Computed values

Mg3SSe2 (Cc), (010) surface, 12.4 Å film by HSE06 → calculated smallest direct gap 3.901 eV
TiTa3O6 (R-3), Cl on the O site (4-fold site), 1 in 24 by DD-PBE0 (remark: doubtful: a hybrid seldom loses a moment, so this one has probably kept a false state from its start) → calculated widest gap near the Fermi level 0.696 eV, calculated gap between filled and empty levels 0.000 eV, net spin moment of the cell 0.000 μB, largest spin moment on one atom 0.126 μB